First-principles data

Task: estimate the r²SCAN+rVV10 result for the band of the Si-N stretch of N bonded to two C and Si (one mode per cell) at the reacting site before the step O-H* + O-SiMe2(NMe2)* → (O)2SiMe2* + HNMe2 (earlier: SiMe2(NMe2)2 binds at O-H and loses NMe2 as HNMe2) on hydroxylated α-Al₂O₃(0001) with a bridging OH density of 15.3 nm⁻² (lateral cell size 1.4 nm²).
Answer: avg. bond length (stretching bonds) 1.760 Å and Cartesian interatomic force constant along the bond 16.1 eV/Å²

Task: estimate the r²SCAN+rVV10 on rev-vdW-DF2 geometries result for an ordered monolayer of the thiol C11H25NS (R-SH → RS* + ½ H2, R = 11-aminoundecyl) on bare TiN(100) (remark: this kind of calculation missed its lab check).
Answer: optimal packing density among 3.2, 3.74 and 4.48 (lowest energy per molecule) 3.20 molecules/nm²

Task: estimate the HSE06-D3(BJ)//r²SCAN+rVV10 with a ωB97M-V cluster correction result for the etch step (*O)3Si(OH) + HF(g) + NH3(g) → (*O)2SiF(OH) + *OH + NH3(g) (HF breaking the Si-O back bond, with NH3 as the proton's relay) on TMS-functionalized amorphous SiO₂ with 2.1 O-TMS groups/nm² and 2.1 OH groups/nm² (four-coordinate Si site, Si-O = 1.60/1.61/1.62/1.65 Å in the initial state, 1.61 Å bond dissociates, 1.45 nm² periodic cell) (remark: r2SCAN+rVV10 missed its lab check on barriers; a lower path may exist; one patch of a glass that a learned potential made; one site of one small amorphous model).
Answer: relative TS energy (separated reactants = 0) 0.25 eV and backward barrier from a reaction intermediate 0.18 eV

Q: What does ωB97M-V//r²SCAN+rVV10 give for SiMe4 adsorbed on Si0.5Ge0.5(100), with OH on each dimer's Si and H on its Ge, on alternate sides of the row (coverage 0.82 per nm², intact) (remark: not checked against measurements; one random arrangement of the alloy)?
A: The adsorbate binding energy Eb (more negative = stronger binding) is -0.46 eV.

Task: estimate the r²SCAN result for interstitial H in amorphous In-Ge oxide (In:Ge = 5:1) (mean over sites) (remark: a learned potential made the glass; not checked against measurements; the RPA puts such levels lower in energy).
Answer: (+1/-1) transition level below the conduction band minimum (only hydride configurations counted for charge -1) -1.43 eV

Q: What does GGA-PBEsol give for wurtzite Al0.67Sc0.33N with Hf on 2.08% of the cation sites and C on 2.08% of the anion sites (stress-free, one quasi-random Al31Sc16HfCN47 cell, uniform polarization reversal through the layered hexagonal structure) (remark: not checked against measurements)?
A: The ferroelectric switching barrier is 49.6 meV per formula unit, the energy difference between the reversed and initial states at fixed dopant positions is 7.8 meV per formula unit and the spontaneous polarization Ps (half the switched charge along c) is 102.0 μC/cm².

Task: estimate the r²SCAN ΔSCF on r²SCAN+rVV10 geometries result for a surface O atom (bonded to Zn, and to Ta of the adsorbate; accepting an H bond from O; 0.6 Å above the adsorbate-free surface's top heavy atom) beside reacted TaCl5 (split into Cl4Ta (on O and Zn) and Cl (on Zn)) on hydroxylated wurtzite ZnO(0001), with 5.6 bridging OH per nm² (coverage 0.92 per nm²) (remark: its lab check passed, but had no case like this; the slab has an unscreened polarization field; the slab's own field lowers the top's lines by roughly 0.2 eV against the substrate's; other products may be lower).
Answer: O 1s BE (vs. E_vac of the adsorbate-free surface, one-point calibration to experiment) 533.69 eV, O 1s CLS relative to the substrate component 0.41 eV and O 1s BE shift from the substrate line (initial-state part only) 0.29 eV

Q: What does ωB97M-V//ωB97X-D3(BJ) give for the reactant complex of the gas-phase oxidative addition Rh(EtCp)(CO) + HF → RhH(EtCp)F(CO) (singlet spin state) (remark: not checked against measurements)?
A: The ΔH_298 with respect to the isolated reactants is -32.5 kJ/mol.

Task: estimate the r²SCAN+rVV10 on rescaled r²SCAN geometries result for S trapped at a vacancy of Sc in ScAl (Pm-3m) (S next to 7 Sc and 3 Al, one Al atom moved from its own site to a site of Sc, including the vacancy's formation, S taken from H2S with release of H2, removed Sc referred to the pure element) (remark: not checked against measurements).
Answer: E_sol (no ZPE) 0.34 eV and ZPE-corrected solution energy (ZPE from r2SCAN) 0.24 eV

Q: What does PBEsol ΔSCF on r²SCAN+rVV10 geometries give for a C atom (in CO; bonded to O, and to 3 Pd of the surface) of the adsorbed product of the step CoCp(CO)2 → Co(C5H5)(CO)* + CO* on bare Pd(111) surface (adsorbate coverage of 0.95 per nm²) (remark: not checked against measurements; may be in another magnetic state; the product may have lower forms)?
A: The C 1s CLS (ref. C bonded to O and Co in gaseous Co(C5H5)(CO)2, work function of the adsorbate-free surface added) is -1.74 eV.

Task: estimate the RPBE//rev-vdW-DF2 result for bond scission SiHCl₃* → SiHCl₂* + Cl* on Ru/Si-terminated CsCl-structure RuSi(110) bearing 16.5 Ru per nm² (simulation cell of 0.97 nm² in the surface plane) (remark: the program warned about an electronic state; the saddle is mainly another motion than the bond's breaking; the clean surface's value is doubtful; further bonds break past the saddle).
Answer: ΔEa,app (covered − clean), with gas-phase reference states -0.94 eV

Q: What does HSE06 on r²SCAN geometries give for a Ga atom (bonded to 4 O; 3.58 Å from the defect) at an O vacancy holding one H (charge -1; as H on metal; the missing O was bonded to 3 Ga and 1 Zn; nearest metals Ga at 1.6 Å, Ga at 1.7 Å, Ga at 2.3 Å, Zn at 2.6 Å and Ga at 3.4 Å) in non-crystalline Ga-Zn oxide of metal composition Ga:Zn = 5:1 (remark: such values missed their lab check; a learned potential made the glass; metals trap two of the electrons)?
A: The ⁷¹Ga QCC (C_Q) is 21.5 MHz.

Task: estimate the ωB97M-V/SMD//B3LYP-D4 result for the first intermediate in the aqueous cleavage of the Ge-Ge bond of Ge(GeH3)(OH)2-GeH3 (a cluster model of germanium) by OH⁻ (4 further explicit waters, etchant at 1 mol/L, associative path; at this point: adduct).
Answer: Wiberg bond index of the Ge–Ge bond to the leaving group 0.91, IAO-derived charge of the germanium center 0.95 e and intrinsic atomic orbital (IAO) charge of the departing germanium 0.21 e

Q: What does r²SCAN+rVV10//rev-vdW-DF2 give for adsorbed CHCCHCO on Al/Ru-terminated RuAl(110) (remark: the same calculation in rev-vdW-DF2 missed its lab check; the slab's lower magnetic state isn't used)?
A: The adsorption energy ΔE_ads (exothermic negative) is -4.78 eV and the E_form (ref. CH₄(g), H₂O(g), H₂(g)) is 4.71 eV.

Task: estimate the PBEsol on r²SCAN geometries result for the recoil ejection of Mo from the surface of surface obtained by adding 1.3 S atoms per nm² to bare Mo(100) (outward kick perpendicular to the surface on the Mo atom (9 Mo-Mo plus 1 Mo-S surface bonds, 1.42 Å below the top atom), 0.79 nm² supercell at 0 K) (remark: the same calculation in r2SCAN missed its lab check on differences between elements' cohesive energies).
Answer: unrelaxed binding energy of Mo (cost of removal as a neutral atom, all atoms fixed) 8.27 eV

Task: estimate the r²SCAN ΔSCF on r²SCAN+rVV10 geometries result for a C atom (in C12H10Co2O6; bonded to 2 C and 2 Co) of reacted dicobalt hexacarbonyl tert-butylacetylene (rearranged) on bare Al(111) surface (adsorbate coverage of 0.91 per nm²) (remark: its lab check passed, but had no case like this; other products may be lower; a charge-transfer final state, so the main line may lie higher).
Answer: EB(C 1s) (EF = 0, calibrated to one experimental line) 284.11 eV